Computed values

r2SCAN+U shifted to the HSE06 gap predicts that Rb3La2CeO6 (C2/m, No. 12) has a calculated absorption onset relative to the band gap of 0.75 eV, an energy at which direct absorption first reaches 10 per micrometre of 5.94 eV, a 589 nm absorption coefficient due to k-conserving transitions of 0.00 per μm and an ideal solar cell efficiency for a 0.5 μm thick absorber with direct absorption only of 6.7 %.
r2SCAN+rVV10 shifted to the HSE06 gap predicts that AuAlTe2 (P-1, No. 2) has a calculated absorption onset relative to the band gap of 0.34 eV, an energy at which direct absorption first reaches 10 per micrometre of 2.42 eV, a 589 nm absorption coefficient due to k-conserving transitions of 2.1 per μm and an ideal solar cell efficiency for a 0.5 μm thick absorber with direct absorption only of 18.6 %.
r2SCAN shifted to the HSE06 gap predicts that NaN3 (R-3m) has a calculated absorption onset relative to the band gap of 0.72 eV, an energy at which direct absorption first reaches 10 per micrometre of 6.29 eV, a 589 nm absorption coefficient due to k-conserving transitions of 0.00 per μm and an ideal solar cell efficiency for a 0.5 μm thick absorber with direct absorption only of 0.0 %.
r2SCAN+rVV10 shifted to the HSE06 gap gives ZnInGaTe2S2 (C2, No. 5) a calculated absorption onset relative to the band gap of 0.43 eV, an energy at which direct absorption first reaches 10 per micrometre of 2.86 eV, a 589 nm absorption coefficient due to k-conserving transitions of 0.54 per μm and an ideal solar cell efficiency for a 0.5 μm thick absorber with direct absorption only of 17.4 %.